First-principles data

Meep, on r²SCAN run on Zn3Au9Pr [C2/m] finished: wire-grid polarisation extinction ratio for 365 nm light = 20.7 dB, pass-axis transmittance of the wire grid at 365 nm = 64 %